Compound & Space group & Case & Theory & Remark & Ionization energy [eV] & measured \\
\hline
InGaMgO4 & R3m & (11-20) surface, 8.4 Å film & DFT-PBEsol & - & 6.03 & - \\
(100) ordered AlSe$_{0.5}$S$_{0.5}$ surface & Pmn2$_1$, No. 31 & 5.6 Å slab & DFT (LDA) & - & 5.19 & - \\
SrCeO3 & P3m1 & (11-20) surface, 5.7 Å film & DFT-PBEsol & - & 4.24 & - \\
(001) rock salt PbTe surface & Fm$\bar{3}$m, No. 225 & 6.6 Å slab & HSE06@PBE & - & 4.82 & PbTe (Fm-3m): ionisation energy = 5 eV (photoemission threshold) \\
ordered In$_{0.5}$Ga$_{0.5}$S$_{0.5}$Se$_{0.5}$ & P3m1, No. 156 & two-dimensional crystal, 3 ML & HSE06@PBE & doubtful & 6.14 & - \\
(010) M'-YTaO$_4$ surface & P2/c, No. 13 & 5.5 Å slab & DFT-PBEsol & - & 7.49 & - \\
MoSTe & P$\bar{3}$m1, No. 164 & two-dimensional crystal, 2 ML & PBE+D3(BJ) & - & 5.89 & - \\
(111) diamond cubic Si surface & - & 18.8-Å-thick slab passivated with hydrogen & DFT-PBE & - & 4.74 & - \\
Li2CaSiO4 & I-42m & (100) surface, 12.6 Å film & DFT-r2SCAN & doubtful: the cell may not be fully relaxed & 7.15 & - \\
monoclinic AlGaO3 & C2/m & (100) surface, 10.4 Å film & DFT-PBE & - & 6.88 & - \\
In$_5$GaSe$_6$ & - & two-dimensional crystal & DFT-r2SCAN & doubtful & 6.24 & - \\
(10$\bar{1}$0) wurtzite GaN surface & P6$_3$mc, No. 186 & 5.6 Å slab & HSE06@PBE & - & 6.58 & GaN (P63mc): ionisation energy = 7.5 eV (p-type; sum of electron affinity and band gap) \\